Computed values

Task: estimate the r2SCAN+U+rVV10 result for Mn3PdO8 [R-3m] (at 600 K).
Answer: phonon thermal conductivity 35 W/m·K, lattice thermal conductivity without isotope scattering 35 W/m·K, lattice thermal conductivity including grain-boundary scattering (100 nm grains) 22 W/m·K, phononic thermal diffusivity 10 mm²/s, C$_V$ per unit volume 3.49 MJ/(m³ K) and anharmonic phonon linewidth as a percentage of phonon frequency (weighted by heat capacity) 0.78

Q: What does r²SCAN give for ScY$_7$O$_{12}$ [No. 15] (T = 600 K)?
A: The phonon thermal conductivity is 4.9 W/m·K, the lattice thermal conductivity without isotope scattering is 4.9 W/m·K, the lattice thermal conductivity including grain-boundary scattering (100 nm grains) is 3.5 W/m·K, the phononic thermal diffusivity is 1.8 mm²/s, the C$_V$ per unit volume is 2.69 MJ/(m³ K) and the anharmonic phonon linewidth as a percentage of phonon frequency (weighted by heat capacity) is 3.5.

Q: What does r²SCAN give for Na6WP4 [P63mc] (at 300 K)?
A: The lattice thermal conductivity κ$_L$ in the a direction is 1.8 W/m·K, the lattice contribution to the b-axis thermal conductivity is 1.8 W/m·K and the κ$_L$ along c is 2.2 W/m·K.

Task: estimate the r2SCAN+U result for MoTa$_2$Ba$_3$O$_9$ [No. 164] (T = 300 K) (remark: metallic, and in good metals electrons carry most of the heat; the lattice part leaves out scattering by electrons, so may be too high).
Answer: lattice thermal conductivity κ$_L$ in the a direction 8.4 W/m·K, lattice contribution to the b-axis thermal conductivity 8.4 W/m·K and κ$_L$ along c 8.5 W/m·K

Task: estimate the r²SCAN result for Li5TaO5 [C2/c] (at 300 K).
Answer: phonon thermal conductivity 3.4 W/m·K, lattice thermal conductivity without isotope scattering 3.5 W/m·K, lattice thermal conductivity including grain-boundary scattering (100 nm grains) 2.7 W/m·K, phononic thermal diffusivity 1.2 mm²/s, C$_V$ per unit volume 2.95 MJ/(m³ K) and anharmonic phonon linewidth as a percentage of phonon frequency (weighted by heat capacity) 4.8

Task: estimate the r²SCAN result for Ti$_4$Y$_2$O$_{11}$ [No. 15] (T = 300 K).
Answer: lattice thermal conductivity κ$_L$ in the a direction 1.9 W/m·K, lattice contribution to the b-axis thermal conductivity 3.0 W/m·K and κ$_L$ along c 2.4 W/m·K

Experimentally, Al2Be3Si6O18 (P6/mcc) has a thermal conductivity of 6.4 W/(m K) (beryl).
Task: estimate the r²SCAN result for Al$_2$Be$_3$Si$_6$O$_{18}$ beryl (T = 300 K).
Answer: phonon thermal conductivity 16 W/m·K, lattice thermal conductivity without isotope scattering 17 W/m·K, lattice thermal conductivity including grain-boundary scattering (100 nm grains) 7.5 W/m·K, phononic thermal diffusivity 7.8 mm²/s, C$_V$ per unit volume 2.10 MJ/(m³ K) and anharmonic phonon linewidth as a percentage of phonon frequency (weighted by heat capacity) 1.0

Q: What does r2SCAN+U give for MnMgTeO$_6$ [No. 149] (T = 600 K)?
A: The phonon thermal conductivity is 6.0 W/m·K, the lattice thermal conductivity without isotope scattering is 6.1 W/m·K, the lattice thermal conductivity including grain-boundary scattering (100 nm grains) is 4.7 W/m·K, the phononic thermal diffusivity is 1.7 mm²/s, the C$_V$ per unit volume is 3.48 MJ/(m³ K) and the anharmonic phonon linewidth as a percentage of phonon frequency (weighted by heat capacity) is 2.3.

Q: What does r2SCAN+rVV10 give for K2CoS2 [Ibam] (at 300 K)?
A: The lattice thermal conductivity κ$_L$ in the a direction is 1.7 W/m·K, the lattice contribution to the b-axis thermal conductivity is 1.3 W/m·K and the κ$_L$ along c is 2.8 W/m·K.

Task: estimate the r²SCAN result for Be2SnSiP4 [I-4] (at 600 K).
Answer: phonon thermal conductivity 18 W/m·K, lattice thermal conductivity without isotope scattering 19 W/m·K, lattice thermal conductivity including grain-boundary scattering (100 nm grains) 7.5 W/m·K, phononic thermal diffusivity 8.6 mm²/s, C$_V$ per unit volume 2.13 MJ/(m³ K) and anharmonic phonon linewidth as a percentage of phonon frequency (weighted by heat capacity) 0.91

Q: What does r2SCAN+U give for perovskite CrNdO$_3$ (T = 600 K)?
A: The phonon thermal conductivity is 4.3 W/m·K, the lattice thermal conductivity without isotope scattering is 4.3 W/m·K, the lattice thermal conductivity including grain-boundary scattering (100 nm grains) is 3.0 W/m·K, the phononic thermal diffusivity is 1.3 mm²/s, the C$_V$ per unit volume is 3.34 MJ/(m³ K) and the anharmonic phonon linewidth as a percentage of phonon frequency (weighted by heat capacity) is 3.6.

Task: estimate the r²SCAN result for PdZnMgF$_6$ [No. 163] (T = 300 K).
Answer: lattice thermal conductivity κ$_L$ in the a direction 7.0 W/m·K, lattice contribution to the b-axis thermal conductivity 7.0 W/m·K and κ$_L$ along c 5.8 W/m·K

Task: estimate the r2SCAN+U result for orthorhombic FeYO$_3$ (T = 300 K).
Answer: phonon thermal conductivity 5.7 W/m·K, lattice thermal conductivity without isotope scattering 5.7 W/m·K, lattice thermal conductivity including grain-boundary scattering (100 nm grains) 3.9 W/m·K, phononic thermal diffusivity 2.0 mm²/s, C$_V$ per unit volume 2.91 MJ/(m³ K) and anharmonic phonon linewidth as a percentage of phonon frequency (weighted by heat capacity) 2.4

Q: What does r2SCAN+U give for Mn$_2$NiO$_6$ [No. 162] (T = 600 K)?
A: The phonon thermal conductivity is 6.7 W/m·K, the lattice thermal conductivity without isotope scattering is 6.7 W/m·K, the lattice thermal conductivity including grain-boundary scattering (100 nm grains) is 5.3 W/m·K, the phononic thermal diffusivity is 1.7 mm²/s, the C$_V$ per unit volume is 4.03 MJ/(m³ K) and the anharmonic phonon linewidth as a percentage of phonon frequency (weighted by heat capacity) is 2.5.

Task: estimate the r²SCAN result for CuMg$_2$Ca$_2$P$_3$ [No. 194] (T = 600 K).
Answer: phonon thermal conductivity 2.6 W/m·K, lattice thermal conductivity without isotope scattering 2.6 W/m·K, lattice thermal conductivity including grain-boundary scattering (100 nm grains) 2.2 W/m·K, phononic thermal diffusivity 1.3 mm²/s, C$_V$ per unit volume 2.00 MJ/(m³ K) and anharmonic phonon linewidth as a percentage of phonon frequency (weighted by heat capacity) 3.0

Experimentally, MoN (phase not stated) has a thermal conductivity of 16 W/(m K) (ceramic, 298 K, pressed and sintered).
Q: What does r²SCAN give for δ1-MoN (T = 300 K) (remark: metallic, and in good metals electrons carry most of the heat; the lattice part leaves out scattering by electrons, so may be too high)?
A: The lattice thermal conductivity κ$_L$ in the a direction is 13 W/m·K, the lattice contribution to the b-axis thermal conductivity is 13 W/m·K and the κ$_L$ along c is 20 W/m·K.

Q: What does r²SCAN give for NbRhSr$_4$O$_8$ [No. 65] (T = 300 K)?
A: The lattice thermal conductivity κ$_L$ in the a direction is 3.8 W/m·K, the lattice contribution to the b-axis thermal conductivity is 2.7 W/m·K and the κ$_L$ along c is 3.6 W/m·K.

Q: What does r2SCAN+rVV10 give for GeSbTe$_3$ [No. 148] (T = 300 K)?
A: The phonon thermal conductivity is 1.7 W/m·K, the lattice thermal conductivity without isotope scattering is 1.8 W/m·K, the lattice thermal conductivity including grain-boundary scattering (100 nm grains) is 1.2 W/m·K, the phononic thermal diffusivity is 1.4 mm²/s, the C$_V$ per unit volume is 1.23 MJ/(m³ K) and the anharmonic phonon linewidth as a percentage of phonon frequency (weighted by heat capacity) is 2.0.

Q: What does r²SCAN give for BaCuP2O7 [P-1] (at 300 K)?
A: The phonon thermal conductivity is 2.1 W/m·K, the lattice thermal conductivity without isotope scattering is 2.1 W/m·K, the lattice thermal conductivity including grain-boundary scattering (100 nm grains) is 1.7 W/m·K, the phononic thermal diffusivity is 0.97 mm²/s, the C$_V$ per unit volume is 2.15 MJ/(m³ K) and the anharmonic phonon linewidth as a percentage of phonon frequency (weighted by heat capacity) is 2.4.

Task: estimate the r²SCAN result for NbTbBa$_2$O$_6$ [No. 87] (T = 300 K).
Answer: lattice thermal conductivity κ$_L$ in the a direction 1.6 W/m·K, lattice contribution to the b-axis thermal conductivity 1.6 W/m·K and κ$_L$ along c 1.6 W/m·K

Task: estimate the r2SCAN+U result for norbergite-type Fe$_3$BO$_6$ (T = 300 K).
Answer: phonon thermal conductivity 6.9 W/m·K, lattice thermal conductivity without isotope scattering 7.0 W/m·K, lattice thermal conductivity including grain-boundary scattering (100 nm grains) 4.7 W/m·K, phononic thermal diffusivity 2.3 mm²/s, C$_V$ per unit volume 2.96 MJ/(m³ K) and anharmonic phonon linewidth as a percentage of phonon frequency (weighted by heat capacity) 1.7

Q: What does r²SCAN give for Sr2ErRuO6 [P21/c] (at 600 K)?
A: The phonon thermal conductivity is 1.9 W/m·K, the lattice thermal conductivity without isotope scattering is 1.9 W/m·K, the lattice thermal conductivity including grain-boundary scattering (100 nm grains) is 1.6 W/m·K, the phononic thermal diffusivity is 0.64 mm²/s, the C$_V$ per unit volume is 2.89 MJ/(m³ K) and the anharmonic phonon linewidth as a percentage of phonon frequency (weighted by heat capacity) is 6.1.

Task: estimate the r²SCAN result for alpha-LaB$_3$O$_6$ (T = 600 K).
Answer: lattice thermal conductivity κ$_L$ in the a direction 4.3 W/m·K, lattice contribution to the b-axis thermal conductivity 1.9 W/m·K and κ$_L$ along c 1.7 W/m·K

Q: What does r²SCAN give for BiBa$_3$NaO$_6$ [No. 167] (T = 300 K)?
A: The phonon thermal conductivity is 3.2 W/m·K, the lattice thermal conductivity without isotope scattering is 3.2 W/m·K, the lattice thermal conductivity including grain-boundary scattering (100 nm grains) is 2.3 W/m·K, the phononic thermal diffusivity is 1.5 mm²/s, the C$_V$ per unit volume is 2.09 MJ/(m³ K) and the anharmonic phonon linewidth as a percentage of phonon frequency (weighted by heat capacity) is 2.8.